formula & case & method & remark & tensile (+) or compressive (−) surface stress along the cell's 4.58 Å axis [N/m] & surface stress perpendicular to the 4.58 Å cell edge (tensile positive) [N/m] & absolute shear surface stress along the 4.58 Å lattice vector [N/m] \\
\hline
freestanding (101)-oriented rutile TiO2 (P42/mnm) film 10 cation layers thick & no adsorbates & r²SCAN+rVV10 & not checked against measurements & 0.38 & 0.24 & 0.04 \\